Calculated properties

H-capped silicon (100)-(2×1) surface, one H on each atom of the dimers, reaction Ru(acac)2(CO)2 → RuC12H14O6* (in which the surface's Si-Si bond parts; Ru(acac)2(CO)2 = bis(acetylacetonato)dicarbonylruthenium), 2.36 nm² cell | rev-vdW-DF2//r2SCAN+rVV10 (remark: not checked against measurements) | final-state energy with products adsorbed, relative to reactants at infinite separation: -0.14 eV
amorphous HfO2 with 6.7 OH per nm², reaction O-H* + HfCpCl3 → O-HfCl3* + CpH (HfCpCl3 = trichloro(cyclopentadienyl)hafnium) at a full inhibitor layer of butanethiol (bound by BuSH + OH* → C4H9S* + H2O; 3.3 per nm²), 1.19 nm² cell | r2SCAN+rVV10 (remark: not checked against measurements; a surface atom is drawn up, over an unknown barrier; one patch of a glass that a learned potential made) | final-state energy with products adsorbed, relative to reactants at infinite separation: 0.32 eV
amorphous SiO2 dried to 1.4 free OH per nm², with strained Si atoms exposed, reaction C6H6N* + H2 → aniline + H* at a full inhibitor layer of aniline (bound by aniline → C6H6N* + H*; 1.4 per nm²), 1.45 nm² cell | HSE06-D3(BJ)//r2SCAN+rVV10 (remark: r2SCAN+rVV10 missed its lab check on layers' densities and losses; one patch of a glass that a learned potential made; the slab has a lower form) | final-state energy with products adsorbed, relative to reactants at infinite separation: 0.50 eV | reaction energy between isolated reactants and isolated products: 1.15 eV | annealed-surface reaction energy, separated reactants to separated products: 0.94 eV | reaction energy for desorption of the gaseous product: 0.65 eV
TiN (100), bare, reaction C2H5O* → C2H5* + O* at a full inhibitor layer of ethanol (bound by EtOH → C2H5O* + ½ H2; 6.7 per nm²), 1.78 nm² cell | r2SCAN+rVV10 (remark: this method missed its lab check on layers' densities and losses; the products may lie far above their lowest places) | reaction energy ΔE, products in the adsorbed state: 0.72 eV
Ru(0001), with a full layer of H in fcc hollows, reaction MoOCl4 → MoCl4* + O*, 1.01 nm² cell | RPBE//r2SCAN+rVV10 (remark: not checked against measurements) | reaction energy from the separated reactants to the adsorbed products, with the surface annealed: 1.95 eV
bare W(110) slab, reaction Mo(cht)(CO)3 → C10H7MoO3* + H* (by C-H scission; Mo(cht)(CO)3 = tricarbonyl(cycloheptatriene)molybdenum) at a full inhibitor layer of ethanol (bound by EtOH → C2H5O* + ½ H2; 6.7 per nm²), 1.48 nm² cell | optB88-vdW//r2SCAN+rVV10 (remark: not checked against measurements; a product has no bond to the surface, and might desorb; the inhibitors move aside, over an unknown barrier) | final-state energy with products adsorbed, relative to reactants at infinite separation: 0.25 eV
bare Mo(110) slab, reaction [C3H4F3S]* + MoO2Cl2 → Cl* + [C3H4F3S]MoO2Cl* at a full inhibitor layer of CF3C2H4SH (bound by CF3C2H4SH → C3H4SF3* + ½ H2; 5.9 per nm²), less one molecule per cell,, 1.54 nm² cell | optB88-vdW//r2SCAN+rVV10 (remark: not checked against measurements; the reference layer relaxed to a lower form) | final-state energy with products adsorbed, relative to reactants at infinite separation: -2.49 eV
bare Cu(111) slab, reaction [C4H9S]* + TiBr4 → Br* + [C4H9S]TiBr3 at a full inhibitor layer of butanethiol (bound by BuSH → C4H9S* + ½ H2; 6.1 per nm²), less one molecule per cell,, 1.48 nm² cell | rev-vdW-DF2//r2SCAN+rVV10 (remark: not checked against measurements) | reaction energy between isolated reactants and isolated products: 0.96 eV
a-MoO3 with 4.1 OH/nm² (Mo native oxide model), reaction C6H11* + H2O → C6H12O + H* at a full inhibitor layer of 3-hexyne (bound by hexyne + H* → C6H11*; 2.7 per nm²), 1.46 nm² cell | rev-vdW-DF2//r2SCAN+rVV10 (remark: r2SCAN+rVV10 missed its lab check on layers' densities and losses; one patch of a glass that a learned potential made) | reaction energy between isolated reactants and isolated products: 0.58 eV
a-Si3N4 with an areal density of 4.3 per nm² for NH2 and 4.3 per nm² for NH, reaction [C6H5O]* + Hf(NMe2)4 → NMe2* + [C6H5O]Hf(NMe2)3 (Hf(NMe2)4 = tetrakis(dimethylamido)hafnium) at a full inhibitor layer of phenol (bound by phenol → C6H5O* + H*; 1.7 per nm²), less one molecule per cell,, 1.16 nm² cell | HSE06-D3(BJ)//r2SCAN+rVV10 (remark: not checked against measurements; its edge-sharing tetrahedra may be unusually reactive; one patch of a glass that a learned potential made; the slab has a lower form) | final-state energy with products adsorbed, relative to reactants at infinite separation: -1.43 eV | reaction energy between isolated reactants and isolated products: -0.16 eV
NiAl (110), bare, reaction Ru(tmm)(CO)3 → Ru(tmm)(CO)2* + CO* (Ru(tmm)(CO)3 = tricarbonyl(trimethylenemethane)ruthenium), 0.92 nm² cell | RPBE//r2SCAN+rVV10 (remark: not checked against measurements) | reaction energy from the separated reactants to the adsorbed products, with the surface annealed: 0.03 eV